[HSE06-D3(BJ)//r2SCAN+rVV10 with a CCSD(T) cluster correction] amorphous SiO2 with 4.1 Si-CH3 per nm², etch step (*O)3Si(CH3) + HF(g) + NH3(g) → (*O)2SiF(CH3) + *OH + NH3(g) (HF breaking the Si-O back bond, with NH3 as the proton's relay), at the Si that starts bonded to O at 1.61, O at 1.64, O at 1.66 and C at 1.84 Å, whose 1.66 Å bond breaks, 1.45 nm² cell (remark: r2SCAN+rVV10 missed its lab check on barriers; a better way to the gas may need less; may include the release of crowding strain; one patch of a glass that a learned potential made; one site of one small amorphous model): overall energy barrier (largest increase from any state to a subsequent one, including desorption) = 0.68 eV
[transition-state theory on r2SCAN+rVV10] bare Ru(0001) slab, RuO4 adsorbed on a full inhibitor layer of trimethylamine (bound by NMe3 → C3H8N* + ½ H2; 3.2 per nm²), less one molecule per cell,, A = 1.57 nm², P = 10 Pa (remark: not checked against measurements; with estimated vibrations): log10 of the equilibrium fractional coverage by the intact molecule at 250 °C, ignoring reactions = 0.0
[r2SCAN ΔSCF on r2SCAN+rVV10 geometries] bare Si(100), with buckled dimers (p(2×2)), F atom (bonded to Si of the surface; one of 2 alike) of reacted octafluorocyclobutane (split into C4F6 (with no bond to the surface) and 2 × F (on Si)), coverage 0.85 per nm² (remark: its lab check passed, but had no case like this; other products may be lower): F 1s core-electron binding energy (CEBE) from the adsorbate-free substrate's vacuum level on a scale anchored to one measured line = 690.44 eV
[HSE06-D3(BJ)//r2SCAN+rVV10] amorphous HfO2 with 6.7 OH per nm², reaction SiMe(NMe2)3 → SiMe(NMe2)2* + NMe2* (SiMe(NMe2)3 = tris(dimethylamino)(methyl)silane), 1.19 nm² cell (remark: r2SCAN+rVV10 missed its lab check on barriers; one patch of a glass that a learned potential made): reaction barrier from the adsorbed state = 1.57 eV, apparent activation energy relative to the separated reactants = 0.23 eV
[r2SCAN+rVV10//rev-vdW-DF2] Mo(CH2CHCH2)Cp adsorbed on Mo(111) (remark: the same calculation in rev-vdW-DF2 missed its lab check): formation energy referenced to solid Mo and gas-phase CH4 and H2 = 6.09 eV
[HSE06 ΔSCF on r2SCAN geometries] a-InGaZnO4 at a low density of 4.75 g/cm³, O atom (of a hydroxyl; neighbours Zn at 1.95 Å (which has 3 O), In at 2.13 Å (4 O); H at 0.974 Å; 0.97 Å from the defect) at an O vacancy holding two H (charge +2; as one H on metal and a hydroxyl; the missing O was bonded to 2 In and 1 Ga; nearest metals Ga at 1.7 Å, In at 2.0 Å, In at 2.3 Å, In at 3.6 Å and Zn at 4.6 Å) (remark: a learned potential made the glass; without the cell's charged background, about 0.2 eV higher per unit of positive charge): O 1s core-level binding energy shift relative to the O average in the defect-free film = 1.75 eV
[RPBE//r2SCAN+rVV10] fluorinated α-Al2O3(0001), with 15.3 F per nm², reaction Al* + 3 F* + 3 H2(g) → Al vacancy + AlH3(g) + 3 HF(g) at a top Al atom (originally bonded to 3 O and 3 F), 1.37 nm² cell (remark: r2SCAN+rVV10 missed its lab check on which materials etch): ΔE_rxn per atom removed (overall reaction) = 7.25 eV
[PBEsol on HSE06 geometries] 4H-silicon carbide, defect pair of an O substitutional on C and a C vacancy, 4H polytype, charge -1, spin 1/2, on the hexagonal site of C and the quasi-cubic site of C, about Cs symmetry, nucleus: Si with 4 C at 1.88 to 1.92 Å, 4.15 Å from the atom with the most spin: Voronoi atomic spin population ρ = 0.007 electrons